Computed values

Crystal, Theory, Result
"Al-doped 4H-SiC (N_Al = 10^20.2 cm⁻³, T_growth = 1600 °C, anion share = 1)", VASP (PBEsol), log₁₀ of the hole density in cm⁻³ 19.77; EA − EV 0.160 eV; compensating charge density (log10 of the value in cm⁻³) 16.05; supersaturation in energy terms 0.0584 eV
"ZnTe, doped with 10^18.5 cm⁻³ P, grown at 1000 °C with anion share 0", VASP (PBEsol with hybrid band edges), log₁₀ of the hole density in cm⁻³ 18.34; compensating charge density (log10 of the value in cm⁻³) 17.19; base-10 logarithm of the equilibrium solubility in cm⁻³ 19.54; supersaturation in energy terms -0.505 eV